Computed values

## HfO2(-111) (monoclinic, fluorinated, F coverage 18.3 nm⁻²), F atom (bonded to Mo, and to Hf of the surface) of intact adsorbed MoF6, coverage 0.76 per nm²
PBEsol ΔSCF on r2SCAN+rVV10 geometries results
remark: its lab check passed, but had no case like this; the surface is metastable, as it has a lower form; a bond of the surface opens
core-level F 1s binding energy (from the vacuum level of the adsorbate-free surface, calibrated to one measured line): 693.02 eV

## fluorinated bixbyite In2O3(111) surface (3.4 bridging F/nm²), F atom (in C5HF6O2; bonded to C; one of 6 alike) of reacted hexafluoroacetylacetone (enol) (split into C5HF6O2 (on In) and H (on O)), coverage 0.56 per nm²
PBEsol ΔSCF on r2SCAN+rVV10 geometries results
remark: its lab check passed, but had no case like this; other products may be lower
core-level F 1s binding energy (from the vacuum level of the adsorbate-free surface, calibrated to one measured line): 693.50 eV